{"formula": "reaction AlCl3* → AlCl2* + Cl* on Al-terminated RuAl(100) precovered with 2.5 Me-amd per nm²", "case": "1.61 nm² cell, Me-amd: N,N'-dimethylacetamidinate", "xc": "harmonic transition-state theory on r2SCAN+rVV10//rev-vdW-DF2", "remark": "the same calculation in rev-vdW-DF2 missed its lab check on clean surfaces' barriers; the barrier may be too high, as the path starts above the reactants' lowest state; the saddle has no imaginary mode on a rigid slab; may be too fast, as any rise to the separated fragments isn't counted", "log10 of the reaction probability per collision from the gas (300 °C, if the layer doesn't block it)": 0.0}